MnHgTe₂ (R3m)
functional: DFT-PBEsol
remark: not the ground state
mean Fermi velocity: 2.717 10⁵ m/s
largest spin moment on one atom: 4.113 μB

hcp Tc (P63/mmc)
functional: PW91
remark: doubtful
mean Fermi velocity: 5.015 10⁵ m/s

CuPt (P4/mmm)
functional: DFT (LDA)
mean Fermi velocity: 4.037 10⁵ m/s

hexagonal close-packed rhenium
functional: DFT-r2SCAN
remark: doubtful
mean Fermi velocity: 5.340 10⁵ m/s

TaNbTc2 (Fm-3m)
functional: DFT-PBEsol
mean Fermi velocity: 5.163 10⁵ m/s

face-centered cubic actinium
functional: DFT-r2SCAN
remark: doubtful
mean Fermi velocity: 3.640 10⁵ m/s

NiCu (Pm-3m)
functional: DFT-PBE
mean Fermi velocity: 2.071 10⁵ m/s
largest spin moment on one atom: 0.102 μB

HfN (P63/mmc)
functional: DFT-PBE
remark: doubtful
mean Fermi velocity: 5.030 10⁵ m/s

indium monophosphide (P4/nmm)
functional: LDA (VWN)
mean Fermi velocity: 3.894 10⁵ m/s

B2 PdCu (Pm-3m)
functional: DFT-PBE
mean Fermi velocity: 4.135 10⁵ m/s

InAlNSb (P3m1)
functional: DFT-PBEsol
remark: doubtful
mean Fermi velocity: 4.000 10⁵ m/s

Janus PtSSe
functional: DFT (LDA)
mean Fermi velocity: 4.135 10⁵ m/s

RhAl₃ (Pm-3m)
functional: DFT-PBEsol
remark: doubtful
mean Fermi velocity: 5.994 10⁵ m/s

InGaNSb (P3m1)
functional: PBE+D3(BJ)
remark: doubtful
mean Fermi velocity: 3.963 10⁵ m/s

TiAl3-type Pd₃In
functional: DFT-PBE
mean Fermi velocity: 6.342 10⁵ m/s

LaCo₂Ge (R-3m)
functional: DFT-PBE
mean Fermi velocity: 2.883 10⁵ m/s

body-centered cubic gold
functional: DFT-r2SCAN
mean Fermi velocity: 14.95 10⁵ m/s

MoCo (P4/mmm)
functional: DFT-PBE
mean Fermi velocity: 5.463 10⁵ m/s

titanium disulphide (P-3m1)
functional: DFT (LDA)
mean Fermi velocity: 3.562 10⁵ m/s

L12 PtNi3 (Pm-3m)
functional: PW91
remark: doubtful
mean Fermi velocity: 2.307 10⁵ m/s

LuIn₃ (Pm-3m)
functional: DFT-PBE
remark: doubtful
mean Fermi velocity: 7.004 10⁵ m/s

B2 HfCo (Pm-3m)
functional: DFT-PBEsol
remark: not the ground state
mean Fermi velocity: 3.639 10⁵ m/s

Pt₂AuAg (C2/m)
functional: DFT (LDA)
remark: doubtful
mean Fermi velocity: 6.414 10⁵ m/s

ZrSSe (R3m)
functional: PBE+D3(BJ)
mean Fermi velocity: 1.797 10⁵ m/s

Cu3Au-type Au₃Li
functional: PW91
mean Fermi velocity: 8.280 10⁵ m/s

HgZnBiBr (P3m1)
functional: DFT-PBEsol
remark: doubtful
mean Fermi velocity: 3.502 10⁵ m/s

MnRh (Pm-3m)
functional: r2SCAN+rVV10
remark: doubtful
mean Fermi velocity: 3.786 10⁵ m/s

CuSnO₂ (P4mm)
functional: rev-vdW-DF2
mean Fermi velocity: 3.666 10⁵ m/s

Re2Cr (P-3m1)
functional: PW91
remark: doubtful
mean Fermi velocity: 4.296 10⁵ m/s

CoAg (P-6m2)
functional: DFT-PBE
mean Fermi velocity: 3.410 10⁵ m/s
spin polarisation near the Fermi level: -70.57 %
largest spin moment on one atom: 1.852 μB

titanium(IV) telluride (R3m)
functional: rev-vdW-DF2
mean Fermi velocity: 2.473 10⁵ m/s

Nb₂AsP (Imm2)
functional: DFT-PBEsol
mean Fermi velocity: 3.206 10⁵ m/s